DFT results

Ti₆PtBi (Pm3̄, No. 200)
functional: r2SCAN meta-GGA
N(E_F): 0.69 per eV per atom

Ti₈FeAg₃ (P4/mmm, No. 123)
functional: r2SCAN meta-GGA
N(E_F): 0.52 per eV per atom

Ba₂RhPdGe (P4/nmm, No. 129)
functional: r2SCAN meta-GGA
N(E_F): 0.37 per eV per atom

CaSc₆Se₈ (Fm3̄m, No. 225)
functional: r2SCAN meta-GGA
N(E_F): 0.38 per eV per atom